DFT results

formula & system & theory & remark & C_Q(¹⁷O) [MHz] & EFG asymmetry parameter η \\
\hline
amorphous InGaZnO4 & O atom (bonded to 2 In and 1 Zn; 3.18 Å from the defect) at an O vacancy (charge 0; the missing O was bonded to 1 In, 1 Ga and 1 Zn; nearest metals In at 1.8 Å, Zn at 1.9 Å, Ga at 2.3 Å, In at 2.9 Å and In at 3.5 Å) & DFT-r2SCAN & such values missed their lab check; a learned potential made the glass & 4.68 & 0.55 \\
amorphous ternary oxide containing indium and gallium in a mole ratio of 1 to 1 & O atom (bonded to 2 In and 1 Ga; to 2 In and 2 Ga without the defect; 2.65 Å from the defect) at an O vacancy holding one H (charge +1; as H on metal; the missing O was bonded to 2 In and 1 Ga; nearest metals Ga at 1.7 Å, In at 2.1 Å, In at 2.8 Å, Ga at 3.1 Å and Ga at 3.2 Å) & DFT-r2SCAN & such values missed their lab check; a learned potential made the glass & 4.29 & 0.75 \\